Calculated properties

[PET-OMat-S (machine-learned potential)] Co4CuAgAl2 (space group Cmmm), +1.5% biaxial strain in the (001) plane (remark: without LO-TO splitting): maximum zone-center phonon frequency (no LO-TO splitting) = 328 cm-1
[HSE] VO (space group P4/nmm), +2.25% shear strain between [100] and [001]: near-Fermi-level density of states (DOS, window half-width ≈ 0.2 eV) = 0.420 states/eV per atom, Fermi-surface average of vF = 4.034 10⁵ m/s, E(ε) − E(0) = -8.997 meV per atom, σ_shear = -7.098 GPa
[HSE] Lu3Bi2SbO6 (space group C2/m): mixing energy relative to LuBiO2 and LuSbO2 in the R-3m structure = 0.166 meV per atom
[GGA-PBEsol] Ru2NiAl2 (space group I4mm): near-Fermi-level density of states (DOS, window half-width ≈ 0.4 eV) = 1.087 states/eV per atom
[MS2] Ni2In2Ge (space group P-3m1) (remark: doubtful: it includes the strain energy of another functional's geometry): formation energy per atom = -0.2 eV/atom
[r²SCAN] NiPtAg2O4 (space group P2/m), -3% uniaxial strain along [010]: atomic volume = 13 Å³ per atom
[GGA-PBEsol] PtAl (space group Pmmn): min. optical phonon freq. at Γ (imag. as negative) = 44.10 cm-1
[GGA-PBEsol] Mg4RhPd (space group P4/mmm): stiffness matrix element C33 = 63.47 GPa, stiffness matrix element C44 = 61.98 GPa, Poisson's ratio (Voigt–Reuss–Hill average) = 0.262, aggregate compressional wave velocity VP = 4.871 km/s, isotropic aggregate VS = 2.767 km/s, θD from the mean sound velocity = 354.7 K
[r²SCAN] Ba4PoTe3 (space group Pm-3m), +0.8% biaxial strain in the (001) plane (remark: without LO-TO splitting): maximum zone-center phonon frequency (no LO-TO splitting) = 98 cm-1
[HSE] Ni2As (space group P4/nmm): near-Fermi-level density of states (DOS, window half-width ≈ 0.2 eV) = 0.577 states/eV per atom
[HISS] Au2CrO2 (space group P-3m1), +0.5% biaxial strain in the (0001) plane: spin polarization around the Fermi energy = 56.90 %, maximum site-projected spin moment = 2.618 μ_B, E(ε) − E(0) = 0.602 meV per atom, average in-plane stress (σxx + σyy)/2 (tensile > 0) = 1.466 GPa
[HSE] Nb2Ag (space group Fmmm): isotropic aggregate VS = 2.437 km/s, θD from the mean sound velocity = 312.8 K
[GGA-PBEsol] NaLi2SeCl (space group I4mm): reciprocal of the direction-averaged inverse hole effective mass = 1.029 m₀
[MACE-MPA-0 (machine-learned potential)] LiYSSe (space group R3m): stiffness matrix element C44 = 13.68 GPa, Poisson's ratio (Voigt–Reuss–Hill average) = 0.279, aggregate compressional wave velocity VP = 4.255 km/s, isotropic aggregate VS = 2.354 km/s, θD from the mean sound velocity = 279.1 K
[r2SCAN+D3(BJ)] Al2PAsO8 (space group Cmmm): reciprocal of the direction-averaged inverse hole effective mass = 1.317 m₀
[GW (G₀W₀@HSE06)] Li2NaInCl6 (space group R3), -1.6% biaxial strain in the (10-10) plane: calculated band gap = 6.8 eV
[r²SCAN] ZnCdSn2P3As (space group P1), -1% biaxial strain in the (001) plane: E(ε) − E(0) = 1.467 meV per atom, average in-plane stress (σxx + σyy)/2 (tensile > 0) = -0.968 GPa
[r²SCAN] TiTaCo2Ge2 (space group P4mm), on the lattice of TiTaV2Ge2: mean nearest-neighbor separation = 2.551 angstrom, mean distance d_avg of the 8 nearest atoms from the Co site = 2.513 angstrom
[EAM (force field)] CoAuCu (space group P3m1), +1% biaxial strain in the (11-20) plane: atomic volume = 14 Å³ per atom
[PET-OMat-S (machine-learned potential)] Sn5GeSi3C (space group Cm), -1.5% biaxial strain in the (001) plane: min. optical phonon freq. at Γ (imag. as negative) = 46.40 cm-1
[MACE-MPA-0+D3(BJ) (machine-learned potential)] In2GaAlAs3P (space group Cm), +2% biaxial strain in the (001) plane (remark: without LO-TO splitting): maximum zone-center phonon frequency (no LO-TO splitting) = 339 cm-1
[PET-MAD-S 1.6 (machine-learned potential)] Mg2Zn2S3Se (space group Pm), +1.6% uniaxial strain along [010]: atomic volume = 22 Å³ per atom
[N12] Mg2Hg3Se3Te2 (space group R3m), +3% biaxial strain in the (0001) plane (remark: without LO-TO splitting): maximum zone-center phonon frequency (no LO-TO splitting) = 300 cm-1
[mBEEF] MgSc2Pd3 (space group P4/mmm), +3.6% uniaxial strain along [110], other dimensions held (remark: doubtful): near-Fermi-level density of states (DOS, window half-width ≈ 0.2 eV) = 0.466 states/eV per atom
[r²SCAN] Cu2SnSiP4 (space group I-4): room-temperature resistivity = 32 μΩ-cm
[r2SCAN+D3(BJ)] YMnSi (space group P4/nmm): min. optical phonon freq. at Γ (imag. as negative) = 139.1 cm-1
[HSE03+SOC] BaP (space group P-62m): calculated Eg^dir = 1.100 eV
[HSE] Cd4SnS3Se2 (space group Imm2), on the lattice of Pb4SnS3Se2 (remark: doubtful): calculated Eg^dir = 1.739 eV
[r²SCAN] CuHg2GaS4 (space group I-42m): maximum zone-centre vibrational frequency of the computational cell = 320.0 cm-1
[DFT-LDA] Fe5Ga (space group Cmmm), -1.6% biaxial strain in the (001) plane: near-Fermi-level density of states (DOS, window half-width ≈ 0.2 eV) = 0.937 states/eV per atom, spin polarization around the Fermi energy = -12.33 %, maximum site-projected spin moment = 2.268 μ_B
[GGA-PBEsol] In4PAsSb2 (space group Amm2): θD from the mean sound velocity = 220.7 K
[GGA-PBEsol] Mn5Fe (space group P-62m), +2.25% shear strain between [11-20] and [1-100]: min. optical phonon freq. at Γ (imag. as negative) = 138.9 cm-1